Q: What does SevenNet-l3i5 (machine-learned potential) give for H4Pb2CuO4I2 [P4mm]?
A: The second-order elastic constant C44 is 6.23 GPa, the Poisson's ratio (Hill) is 0.315, the longitudinal acoustic velocity (polycrystalline average) is 2.645 km/s, the transverse elastic wave velocity in the polycrystal is 1.375 km/s and the elastic Debye temperature θ_D is 173.7 K.

Q: What does MACE-MPA-0 (machine-learned potential) give for IrPtAg3Al5 [P4mm]?
A: The second-order elastic constant C44 is 17.94 GPa, the Poisson's ratio (Hill) is 0.381, the longitudinal acoustic velocity (polycrystalline average) is 3.927 km/s, the transverse elastic wave velocity in the polycrystal is 1.720 km/s and the elastic Debye temperature θ_D is 231.3 K.

Q: What does PET-OMat-S (machine-learned potential) give for Bi6WO12 [R-3]?
A: The second-order elastic constant C44 is 28.93 GPa, the Poisson's ratio (Hill) is 0.313, the longitudinal acoustic velocity (polycrystalline average) is 3.589 km/s, the transverse elastic wave velocity in the polycrystal is 1.874 km/s and the elastic Debye temperature θ_D is 248.9 K.

Task: estimate the PET-OMat-S (machine-learned potential) result for Ag4MoTe4 [I-42m].
Answer: second-order elastic constant C44 9.70 GPa, Poisson's ratio (Hill) 0.377, longitudinal acoustic velocity (polycrystalline average) 2.655 km/s, transverse elastic wave velocity in the polycrystal 1.182 km/s and elastic Debye temperature θ_D 127.4 K

Q: What does SevenNet-l3i5 (machine-learned potential) give for CaInSbSe [R3m]?
A: The second-order elastic constant C44 is 0.34 GPa and the Poisson's ratio (Hill) is 0.444.

Task: estimate the PET-OMat-S (machine-learned potential) result for Li2MnGeSe4 [I-42m].
Answer: second-order elastic constant C44 16.92 GPa, Poisson's ratio (Hill) 0.312, longitudinal acoustic velocity (polycrystalline average) 3.773 km/s, transverse elastic wave velocity in the polycrystal 1.972 km/s and elastic Debye temperature θ_D 227.0 K

Q: What does PET-OMat-S (machine-learned potential) give for NaLiSnF6 [P312]?
A: The second-order elastic constant C44 is 29.52 GPa, the Poisson's ratio (Hill) is 0.269, the longitudinal acoustic velocity (polycrystalline average) is 4.698 km/s, the transverse elastic wave velocity in the polycrystal is 2.640 km/s and the elastic Debye temperature θ_D is 373.8 K.

Task: estimate the PET-OMat-S (machine-learned potential) result for MnFe2Al4 [R-3m].
Answer: second-order elastic constant C44 23.38 GPa, Poisson's ratio (Hill) 0.337, longitudinal acoustic velocity (polycrystalline average) 6.198 km/s, transverse elastic wave velocity in the polycrystal 3.074 km/s and elastic Debye temperature θ_D 430.8 K

Q: What does PET-MAD-S 1.6 (machine-learned potential) give for iodide of Millon's base (Hg2NI)?
A: The second-order elastic constant C44 is 7.52 GPa, the Poisson's ratio (Hill) is 0.397, the longitudinal acoustic velocity (polycrystalline average) is 2.970 km/s, the transverse elastic wave velocity in the polycrystal is 1.226 km/s and the elastic Debye temperature θ_D is 135.3 K.

Q: What does optB86b-vdW give for KNaAl2Ge2 [P4mm]?
A: The second-order elastic constant C44 is 13.72 GPa and the Poisson's ratio (Hill) is 0.342.

Task: estimate the PET-OMat-S (machine-learned potential) result for Hf5Ni3 [P4/mmm].
Answer: second-order elastic constant C44 50.44 GPa, Poisson's ratio (Hill) 0.349, longitudinal acoustic velocity (polycrystalline average) 3.850 km/s, transverse elastic wave velocity in the polycrystal 1.855 km/s and elastic Debye temperature θ_D 239.0 K

Task: estimate the PET-OMat-S (machine-learned potential) result for Pb2CdSeTe2 [I4/mmm].
Answer: second-order elastic constant C44 13.24 GPa, Poisson's ratio (Hill) 0.263, longitudinal acoustic velocity (polycrystalline average) 2.852 km/s, transverse elastic wave velocity in the polycrystal 1.617 km/s and elastic Debye temperature θ_D 167.9 K

Task: estimate the MACE-MPA-0 (machine-learned potential) result for Mg3TaAu4 [P4/mmm] (lattice parameters set to Mg3HfAu4 values).
Answer: second-order elastic constant C44 52.81 GPa, Poisson's ratio (Hill) 0.351, longitudinal acoustic velocity (polycrystalline average) 3.005 km/s, transverse elastic wave velocity in the polycrystal 1.439 km/s and elastic Debye temperature θ_D 182.5 K

Q: What does PBEsol give for Pt5ZnSi [P4/mmm]?
A: The second-order elastic constant C44 is 88.88 GPa, the Poisson's ratio (Hill) is 0.343, the longitudinal acoustic velocity (polycrystalline average) is 4.510 km/s, the transverse elastic wave velocity in the polycrystal is 2.205 km/s and the elastic Debye temperature θ_D is 299.4 K.

Task: estimate the MACE-MPA-0 (machine-learned potential) result for GaBAs2 [P-4m2].
Answer: second-order elastic constant C44 48.19 GPa, Poisson's ratio (Hill) 0.285, Vickers hardness (empirical model) 6.048 GPa, longitudinal acoustic velocity (polycrystalline average) 5.078 km/s, transverse elastic wave velocity in the polycrystal 2.786 km/s and elastic Debye temperature θ_D 349.4 K

Task: estimate the PET-MAD-S 1.6 (machine-learned potential) result for Nb8V [I4/mmm].
Answer: second-order elastic constant C44 7.67 GPa, Poisson's ratio (Hill) 0.437, longitudinal acoustic velocity (polycrystalline average) 4.098 km/s, transverse elastic wave velocity in the polycrystal 1.367 km/s and elastic Debye temperature θ_D 177.6 K

Task: estimate the MACE-MPA-0 (machine-learned potential) result for MnNi2In3 [P4/mmm].
Answer: second-order elastic constant C44 52.60 GPa, highest Gamma-point phonon wavenumber of the calculated cell 164.5 cm⁻¹, Poisson's ratio (Hill) 0.360, longitudinal acoustic velocity (polycrystalline average) 3.894 km/s, transverse elastic wave velocity in the polycrystal 1.823 km/s and elastic Debye temperature θ_D 240.6 K

Task: estimate the PET-OMat-S (machine-learned potential) result for Cu4NiAl5 [P4/mmm].
Answer: second-order elastic constant C44 64.25 GPa and Poisson's ratio (Hill) 0.395

Q: What does PET-OMat-S (machine-learned potential) give for VGaGe [P3_112]?
A: The second-order elastic constant C44 is 55.22 GPa, the Poisson's ratio (Hill) is 0.255, the longitudinal acoustic velocity (polycrystalline average) is 5.611 km/s, the transverse elastic wave velocity in the polycrystal is 3.220 km/s and the elastic Debye temperature θ_D is 432.1 K.

Task: estimate the MACE-MPA-0 (machine-learned potential) result for Y6Cu4AgAu [I4/mmm].
Answer: second-order elastic constant C44 37.13 GPa, Poisson's ratio (Hill) 0.292, longitudinal acoustic velocity (polycrystalline average) 4.134 km/s, transverse elastic wave velocity in the polycrystal 2.241 km/s and elastic Debye temperature θ_D 264.9 K

Q: What does SevenNet-0 (machine-learned potential) give for Hf2CSb [P6_3/mmc]?
A: The second-order elastic constant C44 is 60.68 GPa, the Poisson's ratio (Hill) is 0.303, the longitudinal acoustic velocity (polycrystalline average) is 4.110 km/s, the transverse elastic wave velocity in the polycrystal is 2.185 km/s and the elastic Debye temperature θ_D is 280.1 K.

Q: What does PET-OMat-S (machine-learned potential) give for Ag2Co3 [I4/mmm]?
A: The second-order elastic constant C44 is 60.70 GPa, the Poisson's ratio (Hill) is 0.366, the longitudinal acoustic velocity (polycrystalline average) is 4.182 km/s, the transverse elastic wave velocity in the polycrystal is 1.920 km/s and the elastic Debye temperature θ_D is 268.9 K.

Task: estimate the MACE-MPA-0 (machine-learned potential) result for Cu4In3Sn3Sb2 [R3m].
Answer: second-order elastic constant C44 15.33 GPa, Poisson's ratio (Hill) 0.408, longitudinal acoustic velocity (polycrystalline average) 3.188 km/s, transverse elastic wave velocity in the polycrystal 1.255 km/s and elastic Debye temperature θ_D 148.6 K

Q: What does PBEsol give for MnCoF6 [R-3] (remark: not the ground state)?
A: The second-order elastic constant C44 is 50.88 GPa, the largest atomic spin magnetic moment is 2.571 μB, the Poisson's ratio (Hill) is 0.078, the longitudinal acoustic velocity (polycrystalline average) is 4.406 km/s, the transverse elastic wave velocity in the polycrystal is 2.981 km/s and the elastic Debye temperature θ_D is 422.1 K.